First-principles data

Formula & System & Theory & Remark & Core-level C 1s binding energy (from the vacuum level of the adsorbate-free surface, calibrated to one measured line) [eV] \\
\hline
β-Si₃N₄(0001) termination carrying 6.0 NH₂ + 6.0 NH per nm² & C atom (in a molecule with no bond to the surface; bonded to 2 C and 2 Co) of intact adsorbed dicobalt hexacarbonyl tert-butylacetylene, surface coverage 0.67 nm⁻² & r2SCAN ΔSCF on r2SCAN+rVV10 geometries & its lab check passed, but had no case like this; less sure, as electrons probably drifted into a level that the hole pulls down & 289.35 \\